When a two-dimensional structure of monoclinic TiSnPt$_{2}$Se$_{8}$ (Cm) (1-layer) is calculated with optB88-vdW, the CBM depth below vacuum is 5.05 eV.
When a (100)-oriented surface of orthorhombic GaAlAsSb (Pmm2) (10.5-Å-thick slab) is calculated with hybrid DFT (HSE06), the CBM depth below vacuum is 4.13 eV.
When the (101) surface of Hg2SiS4 (I-42m) (10.1 Å film) is calculated with DFT (PBEsol), the CBM depth below vacuum is 4.52 eV.
When a two-dimensional structure of trigonal HfTi$_{2}$Se$_{6}$ (P-31m) (2 ML) is calculated with r2SCAN+rVV10, the CBM depth below vacuum is 5.44 eV.
We ran HSE12s on a (100)-oriented surface of tetragonal HfGeO$_{4}$ (hafnium germanate) (I4$_{1}$/amd) (10.0-Å-thick slab) and found that its CBM depth below vacuum is 3.21 eV.
When a (11-20)-oriented surface of trigonal In$_{3}$GaPAs$_{3}$ (P3m1) (6.3-Å-thick slab) is calculated with DFT (PBEsol), the CBM depth below vacuum is 4.36 eV.
When the (010) surface of Sn2GeSi (Pm) (14.8 Å film, hydrogen-capped) is calculated with hybrid DFT (HSE06), the CBM depth below vacuum is 3.55 eV.
We ran HISS on a (010)-oriented surface of orthorhombic PdSnS (Pca2$_{1}$) (18.3-Å-thick slab) (remark: doubtful: the k-points may have missed a band edge, or a crossing of bands) and found that its CBM depth below vacuum is 3.91 eV.
When a neutral Pt-on-Se antisite (site 1 of 2) in a sheet of Pt2SSe3 (24-atom cell) is calculated with DFT (PBEsol), the CBM depth below vacuum is 4.48 eV.
We ran r2SCAN+D4 on a (100)-oriented surface of orthorhombic GaAlNAs (Pmn2$_{1}$) (5.2-Å-thick slab) and found that its CBM depth below vacuum is 4.10 eV.
When a two-dimensional structure of trigonal P$_{2}$WO$_{8}$ (P-3m1) (2 ML) is calculated with r2SCAN+rVV10, the CBM depth below vacuum is 8.14 eV.
We ran HSEsol on the (100) surface of Pb2SnS3 (Pmmn) (12.4 Å film) and found that its CBM depth below vacuum is 3.49 eV.
We ran optB86b-vdW on a (11-20)-oriented surface of rhombohedral KOsF$_{6}$ (potassium hexafluoroosmate(V)) (R-3) (11.3-Å-thick slab) and found that its CBM depth below vacuum is 6.36 eV.
When a (11-20)-oriented surface of rhombohedral InBiSe$_{2}$ (R3m) (8.4-Å-thick slab) is calculated with DFT (PBEsol), the CBM depth below vacuum is 3.71 eV.
When a neutral missing sulfur atom (next to 1 Mo and 2 Nb) in a sheet of VMoNbS$_{6}$ (27 atoms/cell) is calculated with HISS (remark: doubtful), the CBM depth below vacuum is 6.06 eV.
When the (100) surface of CsRbPdSe2 (Imm2) (15.3 Å film) is calculated with TASK, the CBM depth below vacuum is 1.89 eV.
When the (100) surface of Cs3H2F (I4/mmm) (4.3 Å film) is calculated with DFT (r2SCAN), the CBM depth below vacuum is 0.32 eV.
When a (001)-oriented surface of tetragonal HfFeGe (P4/nmm) (6.2-Å-thick slab) is calculated with DFT (r2SCAN), the CBM depth below vacuum is 3.06 eV.
We ran HISS on a two-dimensional structure of monoclinic SnMoS$_{3}$Se (C2/m) (1-layer) (remark: doubtful) and found that its CBM depth below vacuum is 6.09 eV.
When a (100)-oriented surface of orthorhombic BeHgS$_{2}$ (Pna2$_{1}$) (16.0-Å-thick slab) is calculated with TM, the CBM depth below vacuum is 4.13 eV.
When the (11-20) surface of In3GaPSb3 (R3m) (8.8 Å film) is calculated with HISS, the CBM depth below vacuum is 3.64 eV.
When a sheet of HgPtCl6 (C2/m) (3 layers) is calculated with r2SCAN+D3(BJ), the CBM depth below vacuum is 5.51 eV.
When a (010)-oriented surface of monoclinic MgCd$_{4}$Se$_{5}$ (Cm) (4.3-Å-thick slab) is calculated with HSE12s, the CBM depth below vacuum is 3.51 eV.
When a (010)-oriented surface of monoclinic Sc$_{3}$GaN$_{4}$ (C2/m) (6.2-Å-thick slab) is calculated with HSE12+SOC, the CBM depth below vacuum is 1.76 eV.